DFT results

Al2O3(0001) (α phase, clean surface), surface Al atom (bonded to 3 O, and to Cl of the adsorbate; 0.5 Å above the adsorbate-free surface's top heavy atom; one of 2 alike) beside the adsorbed product of the step HfCl3* → HfCl2* + Cl* (earlier: HfCl4 dissociates at its bond to Cl), coverage 0.73 per nm² / r2SCAN+rVV10 (remark: the product may have lower forms) / shortest bond length Al-O: 1.76 Å / longest bond length Al-O: 1.77 Å / bond length Al-Cl (to the adsorbate): 2.12 Å